- Na2YAgI6 [R3, no. 146]: WC energy of formation -1.27 eV/atom
- CdZn2Se3 [P31m, no. 157]: DFT-PBEsol energy of formation -0.62 eV/atom
- K2AgIrH6 [P-3m1]: LDA+SOC energy of formation -0.39 eV/atom
- ordered Mg0.5Cd0.5O [C2/c, no. 15]: OFR2 energy of formation -1.75 eV/atom